First-principles data

With r2SCAN+SOC, we obtain for the (101) surface of Ag2HgBr4 [I-42m] (16.1 Å film) a valence band maximum below the vacuum level of 6.7 eV.
With r2SCAN+rVV10, we obtain for the (110) surface plane of Ag2Cu3F8 [C2/m] (15.3 Å slab) (remark: doubtful: the cells may differ in a second way, such as a distortion that only some of them made, so their differences needn't come from the stated change) a valence band maximum below the vacuum level of 6.5 eV.
With PBEsol, we obtain for the (010) surface plane of K2AgAuS2 [C2/m] (9.5 Å slab) a valence band maximum below the vacuum level of 4.5 eV.
Calculations on the (001) surface of Pb4CdS5 [I4/m] (11.7 Å film) with r2SCAN+rVV10 yield a valence band maximum below the vacuum level of 4.7 eV.
With LDA, we obtain for the (001) surface of tetragonal YNbO4 [I41/a] (8.2 Å film) a valence band maximum below the vacuum level of 7.6 eV.
Calculations on a two-dimensional crystal of CaPS3 [R-3] (2-layer-thick film) with HISS yield a valence band maximum below the vacuum level of 8.0 eV.
With r2SCAN, we obtain for the (010) surface plane of Rb4IrO4 [C2/m] (12.9 Å slab) a valence band maximum below the vacuum level of 3.1 eV.
With PBEsol, we obtain for the (11-20) surface plane of CsTlZn2Sb2 [P-3m1] (6.8 Å slab) a valence band maximum below the vacuum level of 3.5 eV.
Calculations on the (101) surface plane of Cs2PoCl2Br4 [I4/mmm] (18.8 Å slab) with HSE06 yield a valence band maximum below the vacuum level of 6.9 eV.
Calculations on the (100) surface of Ga3Al2Sb5 [C2] (19.4 Å film) with SOGGA yield a valence band maximum below the vacuum level of 4.8 eV.
Calculations on the (101) surface plane of silver tetraiodomercurate(II) (Ag2HgI4) [I-42m] (11.3 Å slab) with GAM yield a valence band maximum below the vacuum level of 5.9 eV.
Calculations on the Zn_Ga defect in a sheet of In3GaSe3S (1/4 substitution) with r2SCAN (remark: doubtful) yield a valence band maximum below the vacuum level of 6.0 eV.